Computed values

regular Ge-Ge bond near the GeO2/Ge(001) interface with an N atom added, d_int = 1.1 Å (in Ge, from interface #1) by DFT-r2SCAN (remark: one site in one model; shallow levels aren't counted; the defect moves or rebonds away from this site; a nearby site is lower; a lower state of another sort isn't counted; includes a wider rearrangement of the stack) -> stable charge state q for EF = EV (Ge) 1 e, stable defect charge at the n-type limit of the Ge gap (EF = E_CBM) -1 e
hydroxylated monoclinic HfO2(-111), with 2.3 terminal OH, 2.3 bridging OH and 2.3 H2O per nm², reaction O-H* + Ta(NMe2)5 → O-Ta(NMe2)4* + HNMe2 (first ligand exchange), 1.31 nm² cell by r²SCAN+rVV10 -> new Ta-O bond length in the product 2.18 Å
InGaZnO4 in the amorphous phase, O atom (of those within 4 Å) whose 1s level changes most at an O vacancy holding one H (charge -1; with two electrons trapped on metals) by DFT-r2SCAN (remark: such values missed their lab check; a learned potential made the glass; most sites may ionize in a larger cell; some sites aren't minima in HSE06; some sites include a lasting rearrangement of the glass; most sites are probably less stable than at charge +1) -> ¹⁷O NMR quadrupolar coupling magnitude abs(C_Q), averaged over 66 sites 3.83 MHz, smallest absolute ¹⁷O NQCC (C_Q) of 66 oxygen sites 1.22 MHz, largest absolute ¹⁷O quadrupole coupling constant C_Q among 66 sites 6.32 MHz, site-to-site variation in the absolute ¹⁷O quadrupole coupling constant C_Q (1σ, 66 sites) 1.24 MHz, mean abs(C_Q) of ¹⁷O bonded to 2 Ga and 1 Zn (6 sites) 4.49 MHz, mean abs(C_Q) of ¹⁷O bonded to 1 Ga and 2 Zn (5 sites) 3.94 MHz
inward diffusion of C at the Al-terminated Al3Ti(110) surface, 1.4 C atoms/nm², from its most stable site up to 2.15 Å deep to that 2.15 to 5 Å deep by r²SCAN+rVV10 on rescaled rev-vdW-DF2 geometries (remark: not checked against measurements; a whole plane shifted sideways, so it may depend on the slab's size) -> overall ΔE‡ (no ZPE correction) 2.27 eV
interstitial Si near the interface of SiO2 on Si(001) (model 3), Δz = 5.4 Å into Si from interface 1, 4 Si bonded in the +2 state, 4 Si in the -1 state by TASK (remark: one site in one model; the defect moves or rebonds away from this site; its depth differs with its charge; the same calculation in HSE06 missed its lab check) -> disproportionation energy U_eff for 2 D^q → D^(q+1) + D^(q−1), q = +1 -0.11 eV, disproportionation energy U_eff for 2 D^q → D^(q+1) + D^(q−1), q = 0 0.82 eV
reaction Zr(cyclo[CCHCHCHCH])(Cp)* → Zr(Cp)* + cyclo[CCHCHCHCH]* on Si-terminated ZrSi2(021) (axes c < a < b) by RPBE//rev-vdW-DF2 (remark: this method puts whole depositions too far uphill) -> reaction energy relative to isolated adsorbed species, without coadsorbate interactions 0.42 eV
NH-terminated TiN(111) (1 ML of NH on the sites of the next N layer), In atom (in C2H6In; bonded to 2 C, and to 2 N of the surface) of the adsorbed product of the step N-H* + InMe3 → N-InMe2* + CH4, surface coverage 1.08 nm⁻² by r²SCAN+rVV10 (remark: an idealized termination; the product may have lower forms) -> internuclear distance of the indium-carbon bond 2.19 Å, shortest adsorbate–surface In–N distance 2.15 Å, longest In–N bond length to the surface 2.40 Å, z − z(top heavy atom of the adsorbate-free surface) 1.8 Å
polar orthorhombic (Pca21) Hf0.5Zr0.5O2 with Be on 3.12% of the cation sites and compensating vacancies on 1.56% of the O sites, clamped to the polar phase's (111) plane at -2% biaxial strain, in its own lowest orientation, one quasi-random Zr16Hf15BeO63 cell by DFT-PBEsol (remark: not checked against measurements) -> total energy difference with respect to the Pca2_1 ferroelectric film 0.0 meV per formula unit
clean Co(0001) single-crystal surface, ordered monolayer of the sulfonic acid C6H6O3S (R-SO3H → RSO3* + ½ H2, R = phenyl) by BEEF-vdW on rev-vdW-DF2 geometries (remark: this kind of calculation missed its lab check) -> packing density with the lowest energy per molecule among 3.17, 3.81 and 4.76 3.81 molecules/nm²
P substituting for Se in an isolated 2H-WSe2 monolayer biaxially stretched by 2% by r²SCAN+rVV10 (remark: a lower bound, as the guest's own compounds aren't counted; not checked against measurements) -> E_f (q = 0), W-rich, μ_P from black P 0.64 eV, E_f (q = 0), Se-rich, μ_P from black P 1.44 eV
extra rhodium atom in organosilicate glass (SiCOH) with one methyl group per three Si, charge +2 e, most stable site in each amorphous cell, cell-averaged by DFT-r2SCAN (remark: this method missed its lab check; the glass is a bond-switching model) -> minimum interatomic distance to Rh 2.00 Å
ordered Mg0.125Zn0.875Se [F-43m], W_Zn center, ordered alloy, Wyckoff position 4b, coordinated by 4 Se at an average distance of 2.47 Å by DFT-HSE06 (remark: spin-orbit coupling matters here, and is left out; less sure for a partly filled d or f shell; the host's gap may be too narrow) -> double donor level (+/2+) above Ev 1.27 eV, double donor level (+/2+) below Ec 1.22 eV, donor level (0/+) above Ev 1.87 eV, donor level (0/+) below Ec 0.62 eV
the reaction Al(C2H5)3I* → Al(C2H5)2I* + C2H5* on Al/Sc-terminated Al3Sc(111) by harmonic transition-state theory on rev-vdW-DF2 (remark: this method missed its lab check on barriers; an adsorbate has partly split; the barrier may be far too high, as the top wasn't joined to the reactant; no saddle, as the path falls straight to the products) -> log10 of the reverse rate coefficient in s⁻¹ per surface site at 300 °C, for unit coverages of the reacting species 2.0
zinc-blende ZnSe [F-43m], Fe_i center, within the relaxation time approximation at 300 K, 1 × 10^20 defects per cm^3, each with charge +1 and 3 unpaired electrons, no scattering by free carriers by HSE06 (partly with r²SCAN force constants) + T-matrix and Boltzmann transport (remark: the same calculation in r2SCAN missed its lab check on dopants that give free carriers; the defect's scattering is probably a little low; leaves out scattering by the defect's spin or reorientation) -> phonon frequency at 50% cumulative lattice thermal conductivity 1.3 THz, phonon mean free path at 50% cumulative thermal conductivity 100 nm
the reaction CH3CH(CH3)OH* → CH3CH(CH3)O* + H* on Mo(110) precovered with 1.1 PhMe per nm², 1.75 nm² cell by RPBE//rev-vdW-DF2 (remark: any barrier to entering the layer is left out) -> transition-state energy relative to the gas-phase reactant 0.36 eV
excess oxygen atom in a-Ta4N5, single cell, lowest-energy site, Ta neighbors at 1.95, 2.15 and 2.36 Å by DFT-r2SCAN (remark: a most stable site has a host atom moved to another place, and a lower one may have been missed; a learned potential made the glass) -> lowest of the three normal-mode frequencies of oxygen in a rigid host 249 cm⁻¹, second-highest of the three vibrational frequencies of O in the frozen host 382 cm⁻¹, ν_max of the three O modes (host fixed) 577 cm⁻¹
HF/H3O⁺-mediated cleavage of the Ge–N bond in aqueous solution (oxidised germanium nitride surface modelled as a GeF3-NH2 cluster), reactants plus 3 explicit H2O, preformed etchant complex conc. 1 M, associative mechanism by ωB97M-V/C-PCM//B3LYP-D4 (remark: this method missed its lab check; the change with temperature is unreliable) -> log10(k_Eyring/s⁻¹) per bond at 80 °C with 1 mol/L pre-associated etchant -3.1
W(001)/orthorhombic Hf0.5Zr0.5O2/W(001) stack with 6.0 extra O atoms per nm², La on Zr's site (2.7 Å into the orthorhombic Hf0.5Zr0.5O2 from the electrode's outer plane that the polarization points towards; nearest its centre are La at 0.0 Å, O at 2.3 Å and O at 2.4 Å) in a stack by PBEsol on r²SCAN geometries (remark: atoms' shifts narrowly missed their lab check; one small model of the interface; the stack has a lower, rebuilt form; includes a wider rearrangement of the stack) -> defect-induced initial-state O 1s core-level shift for one atom 2.7 Å from the defect center 0.42 eV, average initial-state W 4f BE shift due to the defect for 2 atoms 3.2 Å from its center -0.06 eV, defect-induced ΔEB(Zr 3d) (initial state, one atom 3.6 Å from the defect center, lower of 2 distinct values there) 0.14 eV, initial-state contribution to the defect-induced Zr 3d binding-energy shift ΔEB of an individual atom 3.6 Å from the defect center (algebraically higher of 2 distinct shifts at that distance) 0.32 eV, defect-induced initial-state Hf 4f core-level shift for one atom 3.6 Å from the defect center -0.04 eV, defect-induced initial-state Zr 3d core-level shift for one atom 3.7 Å from the defect center -0.01 eV
thermal Ni ALD on Ni(111) with Ni(tmeda)Cl2 as the precursor and Zn(C2H5)2 as the co-reactant, doses: 10 Pa for 2 s then 100 Pa for 10 s, with 5 s purges, tmeda: tetramethylethylenediamine by a mean-field microkinetic model on optB88-vdW//rev-vdW-DF2 (worse than guessing on published processes) (remark: this model missed its lab check; the model has no sink for the precursor's carbon, so any that stays limits growth; self-limited growth, with solid C favoured) -> net growth per cycle (GPC) of Ni at 300 °C 0.41 atoms/nm²
α-GaN, Cd_Ga–Mn_Ga, charge 0, spin 3/2, about Cs symmetry, nucleus: Ga with 4 N at 1.93 to 1.96 Å, 3.21 Å from the atom with the most spin, mean of 2 alike by DD-PBE0 on HSE06 geometries (remark: the isotropic part lacks core polarization) -> Fermi contact term for ⁶⁹Ga 30.9 MHz, dipolar hyperfine coupling T(⁶⁹Ga) (A∥ = A_iso + 2T) 1.95 MHz
CHNH2* dissociation to CNH2* + H* on the RuAl(110) surface exposing both Al and Ru by rev-vdW-DF2 (remark: not checked against measurements) -> reaction energy relative to isolated adsorbed species, without coadsorbate interactions -0.74 eV
hydroxylated hexagonal La2O3(0001) (rearranged, surface OH) with 6.7 HF/nm² adsorbed, 1.20 nm² supercell by r²SCAN+rVV10 (remark: a rebuilt layer, which a real surface needn't reach; from a provisional projection) -> ICOHP_avg of retained O–La back bonds following the modification step (lifted surface O coordinated by 1 introduced H) -2.38 eV
monoclinic ZrO2, Sn_Zr center, charge -1, spin 1/2, about C1 symmetry, nucleus: Zr with 7 O at 2.07 to 2.27 Å, 3.52 Å from the atom with the most spin by DFT-HSE06 (remark: this charge is never the stable one; the isotropic part lacks core polarization) -> b(⁹¹Zr) (axial hf coupling, A∥ = a + 2b) 0.32 MHz
In2O3 in the amorphous phase, In atom (bonded to 5 O; 2.96 Å from the defect) at interstitial H (charge +1; as a hydroxyl; nearest metals In at 2.5 Å, In at 2.6 Å, In at 2.6 Å, In at 3.0 Å and In at 3.4 Å) by DFT-r2SCAN (remark: such values missed their lab check, which had only other elements; a learned potential made the glass) -> ¹¹⁵In quadrupole coupling C_Q (eQV_zz/h) -179 MHz, electric field gradient asymmetry parameter 0.13